DFT results

Crystal  Symmetry  Case  Functional  Remark  Result
TaVRu<sub>2</sub>  P4/mmm, tetragonal  (110) facet, film thickness 4.1 Å  PBEsol  -  E<sub>vac</sub> − E<sub>F</sub> 4.5 eV
tungsten dinitride (WN<sub>2</sub>)  Fd-3m, cubic  O<sub>N</sub> center, on 1 of 16 sublattice sites  PBE  -  unit-cell parameter a 8.581 Å; average bond length at the dopant site (2 nearest neighbors) 1.894 Å; atomic volume change ΔΩ/Ω<sub>0</sub> 0.184 %
rokühnite (H<sub>4</sub>FeO<sub>2</sub>Cl<sub>2</sub>)  -  -  PBE  -  maximum site-projected spin moment 3.566 μ_B
CsKAgBiI<sub>6</sub>  F-43m, cubic  -  PBEsol  -  hole effective mass (harmonic mean over directions) 0.304 m_0
LaLu<sub>5</sub>ScAlO<sub>12</sub>  Cm, monoclinic  -  HSE06  doubtful: it includes the strain energy of another functional's geometry  ΔE<sub>mix</sub> vs. Cm LaLu<sub>5</sub>Al<sub>2</sub>O<sub>12</sub> and Cm LaLu<sub>5</sub>Sc<sub>2</sub>O<sub>12</sub> 24.66 meV per atom
Sn2SiGe7  Cm  neutral Sn vacancy (next to 4 Ge), 30-atom cell, from the pure elements  r2SCAN  -  formation energy E<sub>f</sub> 2.7 eV
YGa2  P6/mmm  (11-20) surface, 8.5 Å film  r2SCAN  doubtful: it includes the strain energy of another functional's geometry  γ<sub>surf</sub> 1.4 J m-2
HfWO4  P-1  (100) surface, 5.0 Å film  LDA  doubtful: it includes the strain energy of another functional's geometry  γ<sub>surf</sub> 2.3 J m-2
SiAl<sub>2</sub>  I4/mmm, tetragonal  Ni<sub>Al</sub> center, on 1 of 18 sublattice sites  PBE  doubtful: the k-mesh, or the interpolation on it, may be too coarse  substitution energy -1.0 eV
K<sub>5</sub>NaSb<sub>2</sub>O<sub>8</sub>  P2, monoclinic  -  HSE06@PBE  -  theoretical VBM–CBM gap 3.5 eV
CsRb<sub>6</sub>Na<sub>5</sub>O<sub>12</sub>  Pmm2, orthorhombic  -  MACE-MPA-0 (machine-learned potential)  -  V/N 20 Å³ per atom
RhGe  Pnma  (100) surface, 5.7 Å film  r2SCAN  doubtful  DOS near E<sub>F</sub> (about ±0.2 eV) 0.580 states/eV per atom
lithium hydroxide (LiOH)  P4/nmm, tetragonal  freestanding sheet, 2 ML  PBE+D3(BJ)  -  CBM depth below vacuum 1.1 eV
lithium chromium oxide (LiCrO<sub>2</sub>)  C2/m, monoclinic  neutral V<sub>Li</sub> center, simulation box of 32 atoms  PBE  doubtful  net μ<sub>spin</sub> per cell 0.088 μ_B; maximum site-projected spin moment 2.602 μ_B
Th<sub>2</sub>Cu  I4/mcm, tetragonal  neutral Cu<sub>Th</sub> center, 24-atom supercell, Th-rich conditions  PET-OMat-S (machine-learned potential)  -  formation energy E<sub>f</sub> 1.3 eV
silicon carbide (SiC)  Iba2, orthorhombic  -  MEAM (force field)  -  ΔE<sub>mix</sub> vs. Ia-3 Si and Ia-3 C -115.6 meV per atom